DFT results

At the GFN1-xTB (tight binding) level, ordered Al0.75In0.25P0.25As0.75 in No. 25 shows a ΔH_mix relative to In4PAs3 (Pmm2) and Al4PAs3 (Pmm2) of -186.5 meV per atom.
At the r²SCAN+D3(BJ) level, ordered Al0.5In0.5P0.25As0.75 in No. 25 (remark: doubtful: it includes the strain energy of another functional's geometry) shows a ΔH_mix relative to In4PAs3 (Pmm2) and Al4PAs3 (Pmm2) of 11.75 meV per atom.
At the PBEsol level, ordered Al0.25In0.75P0.25As0.75 in No. 6 shows a ΔH_mix relative to In4PAs3 (Pmm2) and Al4PAs3 (Pmm2) of 5.610 meV per atom.